amorphous SiO2 with 4.1 OH per nm², reaction [C2H3O2]* + Hf(MeCp)2Me2 → Me* + [C2H3O2]Hf(MeCp)2Me (Hf(MeCp)2Me2 = dimethylbis(methylcyclopentadienyl)hafnium) at a full inhibitor layer of acetic acid (bound by AcOH + OH* → C2H3O2* + H2O; 3.4 per nm²), less one molecule per cell,, 1.45 nm² cell by r2SCAN+rVV10 (remark: not checked against measurements; from a constrained structure, not a true saddle; one patch of a glass that a learned potential made; the slab has a lower form) -> transition-state energy (relative to the separated reactants) 0.56 eV, activation barrier (from the adsorbed state) 1.35 eV